Q: What does OFR2 give for InAl3As2P2 (space group P3m1) (-1.5% uniaxial strain along [11-20])?
A: The calculated minimum direct band gap is 1.810 eV.

Q: What does DFT-r2SCAN give for orthorhombic PbBrCl (space group Cmmm)?
A: The density ρ is 4.963 g cm⁻³, the avg. NN distance rNN is 2.939 Å, the unit cell dimension a is 9.483 Å, the unit-cell edge length b is 10.13 Å, the c-axis lattice parameter is 4.494 Å and the mean distance between the lead site and the 6 closest atoms is 2.968 Å.

Q: What does PBE0 give for monoclinic GaAlBSb3 (space group Cm) (P1 order with 57% unlike pairs) (remark: doubtful: it includes the strain energy of another functional's geometry)?
A: The total energy with respect to the Cm-ordered phase is 26.82 meV/atom.

Task: estimate the DFT (LDA) result for GeSnSSe (space group Pmm2).
Answer: cell volume per atom 22.0 Å³ per atom

Q: What does r²SCAN50 give for TlCu3Se2 (space group C2/m) (+1.5% biaxial strain in the (001) plane)?
A: The calculated minimum direct band gap is 3.526 eV, the E_strain is 1.438 meV/atom and the average in-plane stress (tensile positive) is 0.666 GPa.

Q: What does DFT-PBEsol give for Li2AlGaSe2Te2 (space group P1)?
A: The density ρ is 4.164 g cm⁻³, the avg. NN distance rNN is 2.469 Å, the unit cell dimension a is 7.179 Å, the unit-cell edge length b is 7.263 Å, the c-axis lattice parameter is 8.502 Å and the mean distance between the aluminum site and the 4 closest atoms is 2.542 Å.

Q: What does DFT-PBEsol give for cubic YZnAl4 (space group F-43m)?
A: The calculated VBM–CBM gap is 0.00 eV.

Task: estimate the DFT-HSE06 result for distorted-rutile NbO2 (space group I4_1/a) (+0.5% biaxial strain in the (001) plane).
Answer: lowest optical phonon frequency at Γ (imaginary shown as negative) 76.50 cm^-1

Q: What does r²SCAN0 give for trigonal B4NP2As (space group P3m1)?
A: The calculated minimum direct band gap is 1.379 eV.

Q: What does MACE-MPA-0 (machine-learned potential) give for triclinic C14H14Cl2N2OCd (space group P-1) (remark: doubtful: it includes the strain energy of another functional's geometry)?
A: The ΔEf is -0.28 eV per atom.

Q: What does DFT-r2SCAN give for orthorhombic RuPtAl2 (space group Fmm2)?
A: The ΔEf is -0.99 eV per atom.

Q: What does DFT-HSE06 give for tetragonal BaLi2HfSe4 (space group I-42m)?
A: The ΔEf is -1.63 eV per atom.